Calculated properties

Task: estimate the hybrid DFT (HSE06) result for the (Y_Hf–F_O) defect complex in HfO₂ (Pca2₁, No. 29) (charge +1, spin 1/2, on the O site with 3 Hf at a mean 2.10 Å, about C1 symmetry, nucleus: Hf with 7 O at 2.03 to 2.28 Å, 4.54 Å from the atom with the most spin) (remark: the electron may be partly the host's own; the isotropic part lacks core polarization).
Answer: smallest-magnitude principal value of the ¹⁷⁷Hf hyperfine tensor 0.69 MHz, intermediate-magnitude principal value of the ¹⁷⁷Hf hyperfine tensor 0.86 MHz and hafnium-177 hyperfine interaction tensor eigenvalue farthest from zero 6.89 MHz

Q: What does hybrid DFT (HSE06) give for a V_Si defect in the near-interface region of SiO₂-on-Si₀.₇₅Ge₀.₂₅(001) with Si₀.₇₅Ge₀.₂₅ pseudomorphically strained to Si (3.5 Å into the Si0.75Ge0.25 from interface 1, at a site bonded to 1 Ge + 3 Si) (remark: one site in one model; a nearby site is lower; a lower state of another sort isn't counted; includes a wider rearrangement of the stack; not converged with the cell's size; this method missed its lab check)?
A: The vertical charge transition level above the Si₀.₇₅Ge₀.₂₅ VBM (charge 0 → -1) is 0.59 eV, the E_rel (q: 0 → -1, after the vertical transition) is 0.17 eV, the vertical charge transition level above the Si₀.₇₅Ge₀.₂₅ VBM (charge -1 → 0) is 0.27 eV, the E_rel (q: -1 → 0, after the vertical transition) is 0.16 eV and the offset ΔQ of the potential energy minima in the configuration coordinate diagram, 0/-1 is 2.3 amu^½ Å.